First-principles data

crystal  space group  method  mean separation ⟨d⟩ between gallium and its 14 closest neighbors [Å]
Ti4Fe2Ir4Pd2Zn3Ga  Fmm2, orthorhombic  r²SCAN  2.786